RPBE//rev-vdW-DF2 predicts that the reaction Ir(EtCp)(cod)* → Ir(cyclo[C(CHCH3)CHCHCHCH])(cod)* + H* on Al/Ir-terminated IrAl(110) (cod: 1,5-cyclooctadiene) (remark: this method puts whole depositions too far uphill) has a ΔE_rxn (species adsorbed separately) of -0.08 eV.
harmonic transition-state theory on optB88-vdW//rev-vdW-DF2 predicts that the reaction Cu(acac)* + O* → Cu(CH3C(O)CHC(CH2)O)* + OH* on Cu(111) (acac: acetylacetonate) (remark: the same calculation in rev-vdW-DF2 missed its lab check on barriers) has a log10 k_fwd (s⁻¹ per site, unit coverages) at 200 °C of 6.1, a log10 k_fwd (s⁻¹ per site, unit coverages) at 300 °C of 7.1, a log10 k_fwd (s⁻¹ per site, unit coverages) at 400 °C of 7.7 and a log10 kb (s⁻¹ per site, unit coverages) at 300 °C of 8.2.
scalar-relativistic r2SCAN predicts that an isolated pair of neutral Mo and Ta atoms (lowest electronic state found, the interaction energy over the bare nuclei's repulsion) (remark: not checked against measurements; lacks spin-orbit coupling, which matters here) has a V(r)/[Z₁Z₂e²/(4πε₀r)] at a separation of 1.8 Å of -6.61e-05 and a V(r)/[Z₁Z₂e²/(4πε₀r)] at a separation of 2 Å of -0.000150.
RPBE//r2SCAN+rVV10 gives the reaction O-H* + Cu(acac)2 → O-Cu(acac)* + Hacac (first ligand exchange) on α-cristobalite SiO2(101) with 4.9 Q3 silanols (single Si-OH) per nm² (1.63 nm² cell) (remark: r2SCAN+rVV10 missed its lab check on barriers) an activation energy from the adsorbed state of 0.56 eV, a ΔE‡ measured from the infinitely separated reactants of 0.70 eV, a ΔE‡_rev (adsorbed products) of 0.01 eV and an Ea,overall incl. desorption (largest energy increase from any state to a later one) of 0.70 eV.
PBE0-D3(BJ)/SMD//B3LYP-D4 with 12 explicit outer waters predicts that the aqueous-phase conversion of [Ru(OH)2(H2O)4]⁺ to [Ru(OH)3(H2O)3] with release of H⁺ (remark: the same calculation in ωB97M-V/SMD missed its lab check; the method's mean absolute error on like measurements is 2.2 log units) has a pKa value at 25 °C of 7.6.
BEEF-vdW on rescaled rev-vdW-DF2 geometries predicts that titanium incorporated at one Si lattice site 2.5 Å beneath the Si-terminated (112) surface of WSi2 (tetragonal) (remark: the same calculation in rev-vdW-DF2 missed its lab check on pure metals) has an E_sub (Ti replacing Si, solid Ti and Si as references) of 0.22 eV and an E_seg (vs. equivalent site 4.4 Å deep, negative when this site is preferred) of -0.41 eV.
ωB97X-D3(BJ) predicts that the TS for the abstraction TiCl4 + CH3 → TiCl3 + CH3Cl in the gas phase (doublet path) has a length of the breaking Ti–Cl bond of 2.18 Å, a breaking-bond Ti-Cl MBO of 1.05, a r(C–Cl) for the bond being formed of 2.36 Å and a Mayer's bond order for the nascent carbon-chlorine bond of 0.30.
scalar-relativistic Hartree-Fock predicts that an isolated Al⁰–Cl⁰ atom pair (lowest electronic state found, relative to the separate atoms) (remark: not checked against measurements) has an interatomic potential energy U(r) at r = 0.125 Å of 11153.7 eV, an interatomic potential energy U(r) at r = 0.15 Å of 8173.0 eV, an interatomic potential energy U(r) at r = 0.2 Å of 4748.5 eV, an interatomic potential energy U(r) at r = 0.25 Å of 2986.2 eV, an interatomic potential energy U(r) at r = 0.3 Å of 2012.9 eV and an interatomic potential energy U(r) at r = 0.35 Å of 1444.7 eV.
a collision-limit estimate on PBE0-D3(BJ) gives the gas-phase reaction TiCl3(SH) → TiCl3 + SH (remark: not checked against measurements) a maximum possible log10 k∞ at 200 °C, k∞ in s⁻¹ of -12.1, a maximum possible log10 k∞ at 300 °C, k∞ in s⁻¹ of -7.0 and a maximum possible log10 k∞ at 400 °C, k∞ in s⁻¹ of -3.5.
DFT (LDA) predicts that a 3-layer stack of WS2 in AbA CaC AbA stacking (sites lettered from the bottom, anions in capitals, doped by two symmetric gates, carriers at 300 K, atoms held fixed, steps are vacuum above minus below, each extrapolated to the plane midway between the outermost atoms) (remark: the same calculation in r2SCAN+rVV10 missed its lab check) has a potential jump when doped with 3×10¹³ e⁻/cm² of 0.0 mV.
DD-PBE0 on HSE06 geometries predicts that a N–C defect pair (N_{O}–C_{O}) in α-Al2O3 (charge +1, spin 1, about C1 symmetry, nucleus: Al with 5 O at 1.84 to 2.00 Å and 1 C at 2.14 Å, 2.14 Å from the atom with the most spin) (remark: the ground state is unsure; the isotropic part lacks core polarization) has an isotropic component of the aluminum-27 hyperfine interaction of 56.8 MHz and an axial part b of the aluminum-27 hyperfine interaction (A∥ = A_iso + 2b) of 6.53 MHz.
scalar-relativistic LDA gives an isolated F⁰–Cs⁰ atom pair (lowest electronic state found, head-on collision, by centre-of-mass energy) (remark: not checked against measurements) a distance of closest approach at 1000 eV of 0.4916 Å and a distance of closest approach at 3000 eV of 0.3247 Å.
r2SCAN+rVV10 gives a slab model of the orthorhombic Pca21 HfO2 (011) surface (free-standing, 12 cation layers) (polar axis c, with 3 H2O taken up on each face and 1 × (H⁺ taken off on the positive face and H⁺ added on the negative face) per 37 Å² cell) (remark: not checked against measurements) a layer-averaged bond length for cation layer 1 (layer 1 at the positive polar face) of 2.106 Å, a layer-averaged bond length for cation layer 2 (layer 1 at the positive polar face) of 2.140 Å, a layer-averaged bond length for cation layer 3 (layer 1 at the positive polar face) of 2.130 Å, a layer-averaged bond length for cation layer 4 (layer 1 at the positive polar face) of 2.131 Å, a layer-averaged bond length for cation layer 5 (layer 1 at the positive polar face) of 2.131 Å and a layer-averaged bond length for cation layer 6 (layer 1 at the positive polar face) of 2.131 Å.
r2SCAN + SOC + Boltzmann transport with a constant relaxation time predicts that CaRu2Ge2 (I4/mmm, No. 139) (r2SCAN structure) (remark: the same calculation in r2SCAN missed its lab check on Hall coefficients for a constant mean free path; so anisotropic that a polycrystal's value can lie far from the mean) has a weak-field ordinary Hall coefficient at 295 K with the magnetic field along the a axis of -9.77 ×10⁻¹⁰ m³/C, a low-field ordinary RH (295 K, H ∥ c) of 1.78 ×10⁻¹⁰ m³/C and an ordinary ⟨RH⟩ (295 K, B → 0, orientation average) of -5.92 ×10⁻¹⁰ m³/C.
TASK predicts that interstitial oxygen near the interface between amorphous Al2O3 and the underlying amorphous InGaZnO4 (5.3 Å into the amorphous InGaZnO4 from interface 2, bonded to 1 Ga + 1 O + 1 Zn at charge +2, bonded to 1 Ga + 2 In at charge -2) (remark: one site in one model; the defect moves or rebonds away from this site; its depth differs with its charge; the same calculation in HSE06 missed its lab check) has an effective correlation energy U for defect charge q = +1 of 0.79 eV.
r2SCAN molecular dynamics gives one impact of a neutral 15 eV Ar atom on restructured a-Si3N4 with NH2 and NH (incident along the normal, on a line that passes 1.12 Å from N 4.2 Å below the top and 0.41 Å from Si 5.2 Å below the top, slab at 0 K, depths below the host's highest atom, negative above it) (remark: the total energy wasn't well conserved; one trajectory, not a mean; a learned potential made the glass) a potential energy gain after 47.8 fs of 4.67 eV, a potential energy gain after 50.8 fs of 5.51 eV, a potential energy gain after 95.8 fs of 7.77 eV, a potential energy gain after 157.3 fs of 6.57 eV, a potential energy gain after 194.8 fs of 5.02 eV and a potential energy gain after 245.8 fs of 3.45 eV.